- tantalum–mercury neutral-atom pair in isolation, lowest electronic state found, head-on collision, by centre-of-mass energy: scalar-relativistic r2SCAN (remark: not checked against measurements; lacks spin-orbit coupling, which matters here) distance of closest approach (at 1 eV) 2.256 Å, distance of closest approach (at 3 eV) 2.072 Å, distance of closest approach (at 10 eV) 1.813 Å, distance of closest approach (at 30 eV) 1.549 Å, distance of closest approach (at 100 eV) 1.259 Å
- lanthanum–rhenium neutral-atom pair in isolation, lowest electronic state found, head-on collision, by centre-of-mass energy: scalar-relativistic r2SCAN (remark: not checked against measurements; r2SCAN's free La atom has a configuration that isn't the lowest in CCSD(T); lacks spin-orbit coupling, which matters here) distance of closest approach (at 1 eV) 1.812 Å, distance of closest approach (at 3 eV) 1.755 Å, distance of closest approach (at 10 eV) 1.633 Å, distance of closest approach (at 30 eV) 1.464 Å, distance of closest approach (at 100 eV) 1.233 Å, distance of closest approach (at 300 eV) 1.007 Å